First-principles data

hybrid DFT (HSE06) run on Sc6FeRu8Sn3 (P-31m), far pair finished: D(E) averaged from about 0.4 eV below to about 0.4 eV above EF = 0.380 states/eV per atom, degree of spin polarisation around EF = -3.27 %, M_tot per cell = 5.327 μB, largest single-site spin moment (m_max) = 3.164 μB
vdW-DF-cx run on (1 0 0) tetragonal Ca₃Ag₂ surface (P4/mbm, no. 127), 12.0 Å film finished: D(E) averaged from about 0.2 eV below to about 0.2 eV above EF = 0.670 states/eV per atom
SCAN0 run on tetragonal LiCu₂AgZrSe₄ (P4̄2m, no. 111) finished: theoretical energy band gap = 3.33 eV
MACE-MPA-0 (machine-learned potential) run on monoclinic Sc₂Ga₄AlInO₁₂ (C2, no. 5) finished: polycrystalline shear wave velocity = 3.712 km/s, ΘD (elastic) = 543.0 K
r²SCAN+SOC run on V4Mo (R-3m) finished: cell volume per atom = 13.7 A^3/atom
hybrid DFT (HSE06) run on beta-NaFeO2-type MgSiN₂, B replacing Si (B_{Si}), 1 in 8 (remark: doubtful: it includes the strain energy of another functional's geometry) finished: ΔE_sub = 4.14 eV
MACE-MPA-0 (machine-learned potential) run on KSO4 (P-1) (remark: doubtful: it relaxed to a cell whose proportions differ from the given one's by over 8%) finished: arithmetic mean of the Voigt and Reuss shear moduli = 7.18 GPa, Young's modulus (Voigt–Reuss–Hill average) = 18.58 GPa, Poisson's ratio from the Hill-averaged bulk and shear moduli = 0.293, isotropic aggregate VP = 3.310 km/s, polycrystalline shear wave velocity = 1.790 km/s, ΘD (elastic) = 232.7 K
DFT (PBEsol) run on orthorhombic Al₂O₃ (Pbcn, no. 60), vanadium replacing Al, 1 in 16 finished: ΔE_sub = 2.51 eV